Simulation summary

[r2SCAN+rVV10//rev-vdW-DF2] N2 adsorbed on Rh(211) precovered with 9.4 NH per nm², 1.07 nm² cell (remark: the same calculation in rev-vdW-DF2 missed its lab check on clean surfaces; the slab's lower magnetic state isn't used): adsorption energy (negative if bound) = -0.35 eV, change in adsorption energy from the clean surface (positive if weaker) = 0.58 eV